Calculated properties

Compound	Space group	Case	Method	Remark	Result
Zn2InAlO5	P63/mmc	+2% biaxial strain in the (0001) plane	LDA	-	V/N 11.3 Å^3/atom
CoK2Se2O6	#12	-	PBE+U	-	magnetization M 0.00 μ_B/atom
ThNa2F6	#189	-	PBEsol	-	formation enthalpy -3.55 eV/atom
HfWS4	#65	-	PBE	doubtful: it includes the strain energy of another functional's geometry	formation enthalpy -0.82 eV/atom
ordered Al0.5InGa0.5O3	#146	-4.5% biaxial strain in the (0001) plane, other dimensions held	PBE+D3(BJ)	-	strain energy 77.66 meV per atom; mean in-plane stress σ∥ (positive = tensile) -27.02 GPa
PrLaAl2Si2	Imm2	-	PET-OMat-S (machine-learned potential)	-	lowest zone-center optical phonon frequency (negative if imaginary) 102.6 cm-1
ZnMnTe2	R3m	-	PBEsol	not the ground state; doubtful: the smearing may have much effect on the result	magnetization M 1.25 μ_B/atom
Sn2PtS6	P-3m1	-	PET-OMat-S+D3(BJ) (machine-learned potential)	-	Voigt–Reuss–Hill shear modulus 26.50 GPa; Hill-averaged Young's modulus 65.69 GPa; elastic stiffness c11 152.3 GPa; elastic stiffness c12 44.00 GPa; elastic stiffness c13 19.96 GPa; elastic stiffness c33 29.23 GPa
Fe2BiScO6	#146	-	MACE-MPA-0 (machine-learned potential)	-	elastic stiffness c44 51.04 GPa; ν_VRH 0.319; aggregate compressional wave velocity VP 5.703 km s⁻¹; shear sound speed (polycrystalline) 2.940 km s⁻¹; Debye temperature from elastic wave velocities 425.1 K
ZnFe2LiAs2	#99	-	MACE-MPA-0 (machine-learned potential)	-	formation enthalpy -0.27 eV/atom
Ga5N4As	I-4m2	-	GFN1-xTB (tight binding)	without LO-TO splitting	top zone-centre optical mode 452 cm-1
ordered CoGe0.25Si0.75	#4	-	LDA	doubtful: it includes the strain energy of another functional's geometry	formation enthalpy -0.64 eV/atom
Y4Sb2Te3	P-43m	-	LAK	-	theoretical VBM–CBM gap 0.16 eV
Ga3Hf5	#193	-	PBEsol	-	N(E) within ~0.4 eV of EF 0.710 states/eV per atom
SnPbNa2	#194	-	PET-OMat-S (machine-learned potential)	-	formation enthalpy -0.13 eV/atom
ordered Ge0.25Si0.75	#156	-	LDA	-	lowest zone-center optical phonon frequency (negative if imaginary) 82.59 cm-1